Calculated properties

| Crystal | Symmetry | System | Method | Calculated absorption onset offset E_onset − Eg including SOC [eV] | Refractive index n at 589 nm (with SOC) | SOC-included refractive-index anisotropy Δn at 589 nm |
|---|---|---|---|---|---|---|
| trigonal K3NaCu4Se4 | P-3m1, No. 164 | gap: HSE06, wavelength: 589, thickness: 500 | an independent-particle absorption spectrum with spin-orbit coupling (r2SCAN, with HSE06's shift) | 0.00 | 2.57 | 0.611 |
| Ac4TeSeS4 | P2/m | gap: HSE06, wavelength: 589, thickness: 500 | an independent-particle absorption spectrum with spin-orbit coupling (r2SCAN, with HSE06's shift) | 0.41 | 2.54 | 0.038 |
| monoclinic Pb8Ti15TcO39N | Cm, No. 8 | gap: HSE06, wavelength: 589, thickness: 500 | an independent-particle absorption spectrum with spin-orbit coupling (r2SCAN, with HSE06's shift) | 0.01 | 2.28 | 0.109 |